Simulation summary

Compound, System, Theory, Remark, Result
"(Gd, Ta) co-doped anatase TiO2 (1 Gd_Ti + 1 Ta_Ti in 8 f.u.)", "lowest-energy configuration found, relaxed to zero stress, space group P1, parent anatase axes with a ≤ b, single domain at 0 K and constant strain", DFT (PBEsol), "the same calculation in r2SCAN+rVV10 missed its lab check; the cell is polar, so this may be a frozen ferroelectric's response", mean static relative permittivity 45.5; static εr (E ∥ a) 55.8; εb(0) 56.1; static dielectric tensor component εcc 24.5
bare Co(0001) slab, "surface Co atom (bonded to 9 Co, and to C of the adsorbate; level with the adsorbate-free surface's top heavy atom) beside reacted thiophene (rearranged), surface coverage 1.19 nm⁻²", r2SCAN+rVV10, other products may be lower, shortest Co-Co bond distance 2.39 Å; maximum Co–Co bond length 2.52 Å; surface–adsorbate Co–C bond length 2.00 Å